Calculated properties

r2SCAN+rVV10 gives the reaction C5H9O2* + H2O → tBuCOOH + OH* at a full inhibitor layer of pivalic acid (bound by tBuCOOH + OH* → C5H9O2* + H2O; 2.8 per nm²) on amorphous SiO2 surface with an OH density of 4.1 nm⁻² (1.45 nm² of surface per supercell) (remark: one patch of a glass that a learned potential made; the slab has a lower form) a dTS(H–O) of the bond formed in the reaction of 1.26 angstrom, a dTS(O–Si) of the bond formed in the reaction of 1.81 angstrom, an O–H separation at the saddle point for the bond that breaks of 1.14 angstrom, an O–Si separation at the saddle point for the bond that breaks of 3.26 angstrom, a lower bound on the imaginary frequency of the transition state of 186 cm⁻¹ and a ΔE_ZPE of the transition state with respect to the isolated reactants of 0.04 eV.
r2SCAN+rVV10 predicts that the reaction OH* + H2 → H* + H2O on Cu2O(100) with 5.6 bridging OH/nm² (model of native copper oxide) (1.43 nm² of surface per supercell) has a dTS(H–O) of the bond formed in the reaction of 1.52 angstrom, a dTS(Cu–H) of the bond formed in the reaction of 1.60 angstrom, a H-H distance at the transition state, for a bond that the reaction breaks of 0.88 angstrom, a shorter of the two scissile copper–oxygen bond distances at the transition state of 1.82 angstrom, a copper–oxygen distance in the transition state for the longer of the two such bonds broken in the reaction of 2.47 angstrom and a lower bound on the imaginary frequency of the transition state of 331 cm⁻¹.